First-principles data

crystal, symmetry, case, method, result
InPd2Sb, Fm-3m, -, HSE, calculated band-gap energy 0.00 eV
MnSr2LiH6, P-3m1, -, r2SCAN+rVV10, ρ_calc 3.71 g/cm^3; signed distance to the hull of all other phases (positive above) 53 meV per atom; cohesive energy (E_coh) 2.79 eV per atom
Si5B2O13, P1, -, r2SCAN+rVV10, V/N 13.2 Å^3/atom
PdGeS3, C2/m, -, HSE, heat of formation -0.48 eV per atom
Ru2Os4B7H, P63/mmc, -, GGA-PBEsol, net magnetization 0.00 Bohr magnetons per atom
ZrZnGe, I4/mmm, -, r²SCAN, bulk resistivity at room temperature 28.8 uOhm cm
Pb2SbCl, R-3m, -, r2SCAN+rVV10, V/N 31.2 Å^3/atom
NiY6I10, P-1, -, r2SCAN+rVV10 with independent particles and HSE06's gap, independent-particle electronic dielectric constant 7.48; polarization-dependent absorption edge shift 0.05 eV; maximum theoretical power conversion efficiency (PCE) of a solar absorber layer 30 nm thick 11.5 %; abs. coeff. (589 nm) 1.66 per μm
Li2SbAs, P212121, -, r²SCAN, ρ_calc 4.11 g/cm^3; signed distance to the hull of all other phases (positive above) 50 meV per atom; cohesive energy (E_coh) 2.66 eV per atom
Pb2MgCa, Fm-3m, compare: mixture, LDA, volume V calculated within the local density approximation (LDA) 25.85 Å^3/atom; E_f (LDA) -0.365 eV per atom
Cu2HgBr2, I4/mmm, -, HSE06+D3, heat of formation -0.22 eV per atom
LiGeBr3, Pnma, -, r2SCAN+rVV10, average electron effective mass 0.95 mₑ
Li2AlTeI3, Cm, -, HSE, calculated band-gap energy 3.34 eV
AlSr2LiSi2, Ibam, -, r²SCAN, ρ_calc 3.08 g/cm^3; cohesive energy (E_coh) 3.51 eV per atom; N(E_F) 0.044 per eV per atom
HgAs2O6, P-31m, -, "a calculation of effective masses (r2SCAN on HSE06's structure, without spin-orbit coupling)", m_h* along the lightest direction 0.73 mₑ; maximum eigenvalue of the hole effective-mass tensor 1.34 mₑ; energy separation to the next band at the valence band maximum 0.00 eV; minimum CB to CB+1 separation ΔE_min around the CBM 4.12 eV; minimum splitting between the top two valence bands near the VBM 0.00 eV
cubic antiperovskite Na3OI, -, -, r2SCAN+rVV10, V/N 20.0 Å^3/atom
ZrTeSe, P3m1, -, rev-vdW-DF2, heat of formation -1.13 eV per atom
BiLiF4, I41/a, -, r²SCAN, heat of formation -2.80 eV per atom
TlCaP, P4/nmm, -, r2SCAN+rVV10, hyperbolic bandwidth 0.00 eV; chroma 3; lightness index L* 64; colour coordinate a* 0.00; colour coordinate b* -3; smallest principal value of ħω_p 2.39 eV
CaScB4C2, Immm, -, r²SCAN, ρ_calc 2.91 g/cm^3; signed distance to the hull of all other phases (positive above) 246 meV per atom; cohesive energy (E_coh) 6.13 eV per atom; N(E_F) 0.23 per eV per atom
Pd3Th, I4/mmm, -, r²SCAN, V/N 18.6 Å^3/atom
Sn2MgLa2, P4/mbm, -, r²SCAN, heat of formation -0.80 eV per atom
In3Pt2, P-3m1, -, r²SCAN, "solar absorptance of a flat surface 43 %; plasmonic quality factor −ε_1/ε_2 at 633 nm 0.00; reflectivity at 633 nm 55 %; T_vis (daylight, 10 nm thick film) 20 %; polarization-dependent reflectance difference (633 nm) 5 points; intermediate-to-maximum principal plasma frequency ratio 1"
TlCuZrS3, Cmcm, -, "a calculation of effective masses (r2SCAN on HSE06's structure, without spin-orbit coupling)", larger of the average electron and hole effective masses in r2SCAN 0.81 mₑ
ZrLi2Br6, P-31m, -, rev-vdW-DF2, V/N 26.6 Å^3/atom
LiBaBi, Pnma, -, GGA-PBEsol, "mean linear thermal expansion coefficient at room temperature (full QHA, PBEsol) 24.1 ppm/°C; PBEsol percentage of the other modes' thermal expansion cancelled at room temperature by phonons that stiffen on expansion 0.0 %; adiabatic compression heating coefficient at room temperature calculated with PBEsol 15.3 K/GPa"
In3LuSr2O8, Pmn21, -, G0W0 with the Wannier-Mott model (from r2SCAN), lowest direct excitonic transition energy from G₀W₀ and the Bethe–Salpeter equation 4.27 eV
Tl2BH4Cl, R3m, -, vdW-DF-cx, net magnetization 0.00 Bohr magnetons per atom
Ca2AsI, R-3m, -, G0W0 with spin-orbit coupling, calculated band-gap energy 2.88 eV
Bi3Sr4, I-43d, -, GGA-PBEsol, "mean linear thermal expansion coefficient at room temperature (full QHA, PBEsol) 21.2 ppm/°C; PBEsol percentage of the other modes' thermal expansion cancelled at room temperature by phonons that stiffen on expansion 0.0 %; adiabatic compression heating coefficient at room temperature calculated with PBEsol 14.8 K/GPa"
BSeS, Aea2, -, r²SCAN, heat of formation -0.10 eV per atom
Ir2FeNb, P4/mmm, -, r²SCAN, net magnetization 0.00 Bohr magnetons per atom